In5BN3P3 (Cm) by MACE-MPA-0 (machine-learned potential) → E$_f$ 0.14 eV/atom
CsLaV2O7 (P4/mmm) by PBE+U → E$_f$ -2.75 eV/atom
YAu$_2$Cd (Fm$\bar{3}$m, cubic) by AM05 → E$_f$ -0.69 eV/atom
KTiAsCl$_2$ (P$\bar{6}$m2, hexagonal) by LDA (remark: doubtful: it includes the strain energy of another functional's geometry) → E$_f$ -1.29 eV/atom
Ag$_5$HgSbO$_6$ (P$\bar{3}$1c, trigonal) by PBE (remark: doubtful) → E$_f$ -0.50 eV/atom
CoPtPdZn (Pmm2) by optB88-vdW (remark: doubtful: it includes the strain energy of another functional's geometry) → E$_f$ -0.24 eV/atom
GdFe6Al6 (Immm) by PBE+U → E$_f$ -0.37 eV/atom
BaCaTi$_2$O$_6$ (P4/mmm, tetragonal) by SCAN (remark: doubtful: it includes the strain energy of another functional's geometry) → E$_f$ -3.47 eV/atom
Pd$_3$Ni$_3$In$_2$Sb$_2$ (Pmm2, orthorhombic) by LDA → E$_f$ -0.17 eV/atom
TiAu2 (I4/mmm) by PBE (remark: doubtful: it includes the strain energy of another functional's geometry) → E$_f$ -0.42 eV/atom
ScGaO$_3$ (I4/mcm, tetragonal) by PBEsol → E$_f$ -2.53 eV/atom
Ge$_2$VSbS$_5$ (P3m1, trigonal) by LDA (remark: doubtful: it includes the strain energy of another functional's geometry) → E$_f$ -0.56 eV/atom